r2SCAN ΔSCF on r2SCAN+rVV10 geometries predicts that a Si atom (bonded to N and 3 C; one of 2 alike) of intact adsorbed SiMe3(NHSiMe3) on pristine (0001) facet of hexagonal-phase La2O3 (adsorption density 0.83 nm⁻²) (remark: not checked against measurements; a little less sure, as it converged slowly) has a core-level Si 2p3/2 binding-energy shift (relative to Si bonded to N and 3 C in gaseous SiMe3(NHSiMe3)) of -0.43 eV and a final-state (screening) part of the Si 2p3/2 shift (relative to Si bonded to N and 3 C in gaseous SiMe3(NHSiMe3)) of -0.91 eV.

RPBE//rev-vdW-DF2 predicts that the reaction hfac* → CHC(CF3)O* + CF3CO* on Rh(100) (hfac: hexafluoroacetylacetonate) (remark: not checked against measurements) has a reaction energy (each species adsorbed separately) of -0.50 eV.

G0W0@ωB97X-D3(BJ)//ωB97X-D3(BJ) gives gaseous TaF5(CO) (name: carbonylpentafluorotantalum) (remark: not checked against measurements) a binding energy of occupied level 1 (counted from the highest, with levels of like energy grouped) of 14.6 eV, a binding energy of occupied level 2 (counted from the highest, with levels of like energy grouped) of 15.0 eV, a binding energy of occupied level 3 (counted from the highest, with levels of like energy grouped) of 15.3 eV, a binding energy of occupied level 4 (counted from the highest, with levels of like energy grouped) of 15.9 eV, a binding energy of occupied level 5 (counted from the highest, with levels of like energy grouped) of 16.8 eV and a binding energy of occupied level 6 (counted from the highest, with levels of like energy grouped) of 17.3 eV.

HSE gives a threefold-coordinated Ge atom with one dangling bond and three O neighbours, near the interface between GeO2 and Ge(111) (within non-crystalline GeO2, 5.9 Å from interface no. 2) (remark: one site in one model; this method missed its lab check) a vertical level above valence band of Ge (charge -1 to 0) of -0.44 eV, a relaxation energy after the vertical transition (charge -1 to 0) of 0.94 eV and a mass-weighted displacement ΔQ between the charge states (0/-1) of 4.2 amu^½ Å.

HSE06 on r2SCAN geometries predicts that an O atom (bonded to 3 In and 1 Zn at 2.12 to 2.28 Å) in a-InZnO (In:Zn = 1:2) (defect-free, melt-quenched sample 6) (remark: such values missed their lab check; a learned potential made the glass) has a quadrupole coupling C_Q of ¹⁷O of -2.95 MHz.

r2SCAN on r2SCAN+rVV10 geometries gives a C atom (in CH3; bonded to 3 H, and to Pt of the surface) of the adsorbed product of the step OMe* → O* + CH3* (earlier: OMe is adsorbed alone) on clean (111) surface of platinum (adsorption density 0.94 nm⁻²) (remark: the program warned about the relaxation's electronic state; the product may have lower forms) a Bader charge of C (ground state) of -0.15 e, a Bader charge of C (with the core hole, counting its charge) of -1.04 e and an adsorbate's gain of Bader electrons with the core hole (which overstates the charge transfer) of 0.77.

r²SCAN predicts that an In atom (bonded to 5 O at 2.07 to 2.18 Å) in a-InGaO (In:Ga = 1:1) (defect-free, melt-quenched sample 7) (remark: such values missed their lab check, which had only other elements; a learned potential made the glass) has a quadrupole coupling C_Q of ¹¹⁵In of 216 MHz and a field-gradient asymmetry η of 0.76.

PBEsol on HSE06 geometries predicts that Ag_{Hf} in monoclinic hafnium oxide in P2_1/c (charge +2, spin 1/2, about C1 symmetry, nucleus: O with 1 Ag at 2.10 Å and 3 Hf at 2.23 to 2.50 Å, 2.56 Å from the atom with the most spin) has an isotropic ¹⁷O hyperfine coupling a of -8.69 MHz, an axial ¹⁷O hyperfine coupling b (A∥ = a + 2b) of -10.6 MHz, a quadrupole coupling eQVzz/h of ¹⁷O of -7.06 MHz and a net spin on the atom (in its Voronoi cell) of 0.072 electrons.

DD-r2SCAN predicts that vanadium substituting for Al in α-alumina (N↑ − N↓ equivalent to 0 μB at q = +2 and 1 μB at q = +1) has a transition level above valence band (+2/+1) of 1.86 eV and a transition level below conduction band (+2/+1) of 8.28 eV.

harmonic transition-state theory on RPBE//rev-vdW-DF2 gives the reaction AlH2(iPr-amd)* → AlH2* + iPr-amd* on Al-terminated θ-CuAl2(001) (iPr-amd: N,N'-diisopropylacetamidinate) (remark: the barrier may be too low, as DFT didn't follow the whole path; DFT didn't follow the whole path) a log10 of the reaction probability per collision from the gas (300 °C) of -13.3.

B3LYP-D4/C-PCM gives the fourth transition state in the aqueous cleavage of the Si-N bond of Si(NHSiH3)(NH2)2-NHSiH3 (a cluster model of silicon nitride) by two HF (3 further explicit waters, etchant at 1 mol/L, its parts already together, associative path; at this point: H transfer) a Si-N distance (bond to the leaving group) of 1.908 Å and a magnitude of the imaginary frequency of 757 cm-1.

r²SCAN predicts that an O atom (bonded to 1 In, 1 Ga and 1 Zn; 3.36 Å from the defect) at an O vacancy with one H 4.3 Å away (charge +1; as H on metal; the missing O was bonded to 3 Ga and 1 Zn; the metals nearest to the vacant site are Ga at 2.1 Å, Zn at 2.2 Å, Ga at 2.4 Å, Ga at 2.5 Å and Ga at 3.1 Å) in a-InGaZnO4 (low density, 5.53 g/cc) (remark: not checked against measurements; a learned potential made the glass; the structure isn't a minimum in HSE06; without the cell's charged background, about 0.2 eV higher per unit of positive charge; with the core hole its sign may differ) has an initial-state O 1s binding-energy shift (relative to its element's mean in the defect-free film) of 0.19 eV and an initial-state O 1s binding-energy shift (relative to the same atom without the defect) of 0.43 eV.